gas-phase ligand exchange Pt(CH3)3Cp + SiH3N(CH3)2 → Pt(N(CH3)2)(CH3)2Cp + SiH3CH3
functional: transition-state theory with Eckart tunneling on ωB97M-V//ωB97X-D3(BJ)
remark: not checked against measurements
log10 of the high-pressure-limit rate constant (cm³ molecule⁻¹ s⁻¹) at 100 °C: -43.4
log10 of the high-pressure-limit rate constant (cm³ molecule⁻¹ s⁻¹) at 200 °C: -37.9
log10 of the high-pressure-limit rate constant (cm³ molecule⁻¹ s⁻¹) at 300 °C: -34.2
log10 of the high-pressure-limit rate constant (cm³ molecule⁻¹ s⁻¹) at 400 °C: -31.6

the gas-phase ligand exchange BBr3 + Al(CH3)2Cl → BBr2Cl + Al(CH3)2Br
functional: transition-state theory with Eckart tunneling on r2SCAN-D4//ωB97X-D3(BJ)
remark: not checked against measurements; overstated, as the saddle lies below the reactants
log10 of the high-pressure-limit rate constant (cm³ molecule⁻¹ s⁻¹) at 100 °C: -12.8
log10 of the high-pressure-limit rate constant (cm³ molecule⁻¹ s⁻¹) at 200 °C: -13.3
log10 of the high-pressure-limit rate constant (cm³ molecule⁻¹ s⁻¹) at 300 °C: -13.6
log10 of the high-pressure-limit rate constant (cm³ molecule⁻¹ s⁻¹) at 400 °C: -13.8

protonolysis reaction Hf(OH)Cl₃(g) + H₂O(g) → Hf(OH)₂Cl₂(g) + HCl(g)
functional: transition-state theory with Eckart tunneling on ωB97M-V//ωB97X-D3(BJ)
remark: this method missed its lab check on rates
log10 of the high-pressure-limit rate constant (cm³ molecule⁻¹ s⁻¹) at 100 °C: -15.5
log10 of the high-pressure-limit rate constant (cm³ molecule⁻¹ s⁻¹) at 200 °C: -14.9
log10 of the high-pressure-limit rate constant (cm³ molecule⁻¹ s⁻¹) at 300 °C: -14.5
log10 of the high-pressure-limit rate constant (cm³ molecule⁻¹ s⁻¹) at 400 °C: -14.2

gas-phase silylation Rh(MeCp)(chd) + SiH4 → Rh(SiH3)(chd) + MeCpH, MeCpH: 1-methylcyclopentadiene, chd: 1,3-cyclohexadiene
functional: transition-state theory with Eckart tunneling on PW6B95-D3(BJ)//ωB97X-D3(BJ)
remark: not checked against measurements; part of the path wasn't followed, so the barrier may be higher; a far lower saddle may exist; another path may be far faster
log10 of the high-pressure-limit rate constant (cm³ molecule⁻¹ s⁻¹) at 100 °C: -33.2
log10 of the high-pressure-limit rate constant (cm³ molecule⁻¹ s⁻¹) at 200 °C: -27.6
log10 of the high-pressure-limit rate constant (cm³ molecule⁻¹ s⁻¹) at 300 °C: -24.8
log10 of the high-pressure-limit rate constant (cm³ molecule⁻¹ s⁻¹) at 400 °C: -22.9